Within r2SCAN, an In atom (bonded to 6 O; 3.96 Å from the defect) at an O vacancy (charge 0; the missing O was bonded to 2 In and 2 Zn; nearest metals In at 1.6 Å, Zn at 1.8 Å, In at 2.3 Å, Zn at 2.5 Å and Zn at 3.4 Å) in In-Ga-Zn oxide (amorphous, 2:1:3 metal atomic ratio) (remark: not checked against measurements; a learned potential made the glass; with the core hole its sign may differ) is found to have an initial-state chemical shift of the In 1s binding energy from its mean in the defect-free film of -0.11 eV and an initial-state ΔBE(In 1s) vs. the same atom without the defect of -0.03 eV.
N on O's site in anatase TiO2 [I41/amd] (net spin 1 μB at charge 0 and 0 μB at charge -1) was studied in r2SCAN (remark: one charge is never the lowest (negative U); such values missed their lab check), where its relaxation energy in charge state 0, from the equilibrium geometry of charge state -1 equals 0.93 eV, its HR factor, q = 0, starting at the q = -1 geometry equals 17, its effective phonon energy at charge 0, 0/-1 configuration coordinate equals 47 meV, its relaxation energy in charge state -1, from the equilibrium geometry of charge state 0 equals 1.03 eV, its HR factor, q = -1, starting at the q = 0 geometry equals 17 and its effective phonon energy at charge -1, 0/-1 configuration coordinate equals 53 meV.
A C atom occupying an O lattice site in ferroelectric orthorhombic hafnium oxide (on the O site with 3 Hf neighbours at a mean 2.10 Å, net spin 0 μB at charge 0 and 1 μB at charge -1, in a metastable form at charge -1) was studied in r2SCAN (remark: a lower electronic state was found; one vibration describes it poorly; from an extrapolated curve; such values missed their lab check), where its HR factor, q = -1, starting at the q = 0 geometry equals 93.
Within r2SCAN, cleavage on the (101) plane of titanium aluminide [P4/mmm, no. 123] (L10 structure, cut between atomic planes 1.42 Å apart, with Ti and Al outermost on both sides) is found to have an areal density of broken bonds of 53.1 per nm² and an elastic stiffness C′_33 (x′_3 along the plane normal) of 261 GPa.
Al on In's site with added H (charge +1; 3.5 Å into the amorphous In2O3 from the interface; nearest its centre are O at 1.5 Å, Al at 1.6 Å and H at 1.6 Å) in a stack of a-HfO₂/a-In₂O₃ stack was studied in PBEsol on HSE06 geometries (remark: atoms' shifts narrowly missed their lab check; one small model of the interface; includes a wider rearrangement of the stack), where its initial-state ΔBE(In 3d) due to the defect (single atom, higher ΔBE of 2 site types 4.1 Å from defect center) equals 0.33 eV, its defect-induced initial-state In 3d CLS of a single atom at 4.3 Å from the centre of the defect equals 0.13 eV, its defect-induced initial-state O 1s CLS of a single atom at 4.3 Å from the centre of the defect equals 0.09 eV, its defect-induced initial-state In 3d CLS of a single atom at 4.4 Å from the centre of the defect equals 0.08 eV and its defect-induced initial-state O 1s CLS of a single atom at 4.4 Å from the centre of the defect equals 0.05 eV.
Within r²SCAN + T-matrix and Boltzmann transport, a vacancy on O's site in indium gallium zinc oxide [R3m, no. 160] (ordered model, (1 Ga + 3 Zn)-coordinated O site, neutral, 1e20 defects/cm³) (remark: this method missed its lab check; the real, disordered material conducts heat much less well; a lower structure may have been missed; this charge state may not be the stable one) is found to have a mean phonon relaxation rate due to defect scattering at 0.5 THz of 0.031 ns⁻¹, a mean phonon relaxation rate due to defect scattering at 1 THz of 0.59 ns⁻¹, a mean phonon relaxation rate due to defect scattering at 1.5 THz of 4.4 ns⁻¹ and a mean phonon relaxation rate due to defect scattering at 2 THz of 48 ns⁻¹.
An O atom (bonded to 3 In; 3.13 Å from the defect) at interstitial H (charge +1; as a hydroxyl; nearest metals In at 2.4 Å, In at 2.6 Å, In at 2.7 Å, In at 2.9 Å and In at 3.0 Å) in non-crystalline In₂O₃ was studied in r2SCAN (remark: not checked against measurements; a learned potential made the glass; without the cell's charged background, about 0.2 eV higher per unit of positive charge; with the core hole its sign may differ), where its initial-state chemical shift of the O 1s binding energy from its mean in the defect-free film equals 0.17 eV and its initial-state ΔBE(O 1s) vs. the same atom without the defect equals 0.04 eV.
Within r2SCAN, a N atom occupying an O lattice site paired with a N atom occupying an O lattice site in low quartz (silica) (in its lowest form at each charge) (remark: the supercell may bias an open shell's anisotropy; depends on the cell's size; not checked against measurements) is found to have a P_min (q = +1, EF at VBM), lowest principal value of the elastic dipole tensor Pij (P > 0 for expansion) of -13.6 eV, a middle principal elastic dipole moment at charge +1, Fermi level at VBM (sign convention: positive expands the crystal) of -6.6 eV and a P_max(q = +1, EF = E_VBM), largest eigenvalue of the elastic dipole tensor (positive = expansion) of 3.0 eV.
the oxidative addition IrH(PF₃)₃(g) + N₂H₄(g) → IrH(NH₂)₂(PF₃)₃(g) was studied in ωB97X-D3(BJ) (remark: a species has a lower, rearranged form; a species is a high-lying triplet, not what would really form), where its interatomic distance across the former N–N bond in the product equals 3.88 Å, its residual Mayer bond order of the cleaved N-N bond in the product equals 0.13, its r(Ir–N) for the bond formed in the product equals 1.97 Å, its Mayer bond order between the newly bonded Ir and N atoms in the product equals 1.05 and its Hirshfeld (stockholder) charge of iridium in the product equals 0.03 e.
A Si atom occupying a Zr lattice site paired with a Nb atom occupying a Zr lattice site in monoclinic zirconia (charge -1, spin 1, about C1 symmetry, nucleus: Nb with 7 O at 2.15 to 2.30 Å, part of the defect and with the most spin) was studied in r²SCAN on HSE06 geometries (remark: transition-metal guests' couplings missed their lab check; much of the isotropic part may be the PAW potential's error; the PAW potential put a test molecule's isotropic part far off; the orbital term is left out, and may be large; in a test radical the isotropic part was over 25% off the all-electron value), where its isotropic HFCC of niobium-93 equals -259 MHz.
the reaction 31 NiCp(NO)(g) + 6 Si2Cl6(g) + 67/2 H2(g) → Ni31Si12(s) + 31 CpH(g) + 31 NO(g) + 36 HCl(g) was studied in CCSD(T) with measured sublimation enthalpies and rev-vdW-DF2's formation energy of the solid, where its ΔH_298K for the reaction equals 29.09 eV.
Within finite-field PBEsol, those unreacted Si-H bonds that were held in place (5 per cell) around the step Si-H* + Si(nPr)Cl3 → Si-Si(nPr)Cl2* + HCl on (2×1)-reconstructed Si(100) surface with each dimer atom capped by a single H (1.2 nm² cell) (remark: not checked against measurements; the product may have lower forms; each bond is taken as a local mode) is found to have a summed IR stretch intensity (after the step, E ⊥ surface) of 40 km/mol.
substitutional Hf at the Al site 4.2 Å below the Al/Ru-terminated RuAl(110) surface was studied in r²SCAN+rVV10 on rescaled rev-vdW-DF2 geometries (remark: the same calculation in rev-vdW-DF2 missed its lab check on pure metals; the slab may have a lower magnetic state), where its substitution energy of Hf for Al relative to bulk Hf and bulk Al equals -0.40 eV.
Within PBEsol, Mo at the Σ3 (111)[1-10] symmetric tilt grain boundary in bcc W (1.44 solute atoms per nm²) (remark: the same calculation in r2SCAN missed its lab check) is found to have a minimum segregation energy over all sites, relative to the most stable bulk W site (negative if bound) of -0.11 eV.
the gas-phase protolysis of the rhodium amidinate Rh(Me-amd)(CO)₂ by PH₃ to give Rh(PH₂)(CO)₂ + HMe-amd (HMe-amd: N,N'-dimethylacetamidine, Me-amd: N,N'-dimethylacetamidinate) was studied in ωB97X-D3(BJ), where its change in entropy from reactants to products at 298 K and 1 bar equals 47.3 J/(mol K) and its zero-point energy difference (products minus reactants) equals 8.1 kJ/mol.
Pd₂Al₃ [P3̄m1, no. 164] (D513 structure, in shear on (10-11) along [-12-10], other stresses relaxed) was studied in RPBE (remark: the same calculation in r2SCAN missed its lab check; the indices depend on the axes' setting, which may be turned 180° about c from the usual one; in r2SCAN an instability sets in before the peak), where its ideal shear strength τ_max (first peak of true stress vs. strain) equals 11.1 GPa.
gaseous SiMe3(iBu) (name: isobutyltrimethylsilane) was studied in binary-encounter-Bethe (BEB) theory on Hartree-Fock orbitals with an ωB97M-V threshold (remark: this method missed its lab check), where its total electron-impact ionization cross section at the peak equals 22.6 Å².
the reaction of OH⁻ with SiF₃-C₆H₅ in water that breaks the Si-C bond (cluster model of an as-made or post-plasma low-k film) (3 further explicit waters, etchant at 1 mol/L, associative path) was studied in ωB97M-V/C-PCM//B3LYP-D4 (remark: this method missed its lab check; the change with temperature is unreliable), where its log10 of the Eyring rate constant per bond (s⁻¹) at 80 °C and 1 M etchant equals -5.9.
Within harmonic transition-state theory on r²SCAN+rVV10//rev-vdW-DF2, the reaction Mo(C6H6)2* → Mo(C6H6)* + C6H6* on Si-terminated tetragonal MoSi2(112) precovered with 1.2 C6H6 per nm² (1.65 nm² cell) (remark: the same calculation in rev-vdW-DF2 missed its lab check on clean surfaces' barriers; the path may rise further; any barrier to entering the layer is left out; only an estimate, as no saddle converged; may be too fast, as any rise to the separated fragments isn't counted) is found to have a log10 of the reactive uptake coefficient at 300 °C, excluding site blocking by the layer of 0.0.
Within HSE06 ΔSCF on r²SCAN geometries, an O atom (neighbours Zn at 1.92 Å (which has 4 O), Zn at 1.96 Å (4 O), Zn at 1.96 Å (4 O), Zn at 2.00 Å (4 O)) in gallium zinc oxide (amorphous, 1 Ga per 5 Zn) (defect-free, quenched sample 7) (remark: not checked against measurements; a learned potential made the glass) is found to have an O 1s binding energy relative to the average for oxygen in the defect-free film of 0.13 eV.
Within r2SCAN, an interstitial Nb impurity in hydrogenated silicon nitride dielectric (amorphous SiN:H, [H] = 20 at.%) (charge 0, mean over cells) (remark: the glass is a bond-switching model; charge or spin leaves the guest in some cells) is found to have a QTAIM charge of Nb at the transition state of migration of 1.59 e, a M_tot (migration transition state) of 1 Bohr magnetons, a NN distance of Nb (migration transition state, TS) of 1.79 Å and a transition-state strain energy of the glass matrix for migration of 8.59 eV.
monolayer MoTe₂ with an adsorbed Mg_4 cluster (lowest form found, unreacted with the surface) was studied in PBEsol (remark: the same calculation in r2SCAN+rVV10 missed its lab check; the program warned about an electronic state), where its energy to remove one atom from the cluster as an isolated adatom equals 0.48 eV.
copper segregated at the Mo(110)∥Ti(0001) coincidence interface (one solute atom per 1.05 nm², matched at 15:14 surface cells, rotated by 0.4°, Ti strained by 1.4% and -0.6%) was studied in RPBE (remark: not checked against measurements; an idealized interface, with no sites tried inside the Ti; the partner has distorted; may depend strongly on the coverage), where its solute binding energy at the most stable site relative to a substitutional site in bulk Mo, negative if bound equals -1.23 eV.
A Zr atom occupying a Sc lattice site in cubic scandium oxide [Ia3̄, no. 206] (charge -1, on the Sc site with 6 O at 2.08 to 2.16 Å) was studied in r2SCAN, where its mean net Bader charge of 2 scandium atoms located 3.4 Å from the center of the defect (algebraically higher of 2 site types there) equals 2.08 e, its Q_Sc (Bader, single atom at r = 3.8 Å from the defect centre) equals 2.07 e, its Q_O (Bader, single atom at r = 4.1 Å from the defect centre) equals -1.38 e, its Q_O (Bader, single atom at r = 4.6 Å from the defect centre) equals -1.39 e and its Q_O (Bader, single atom at r = 5.1 Å from the defect centre) equals -1.38 e.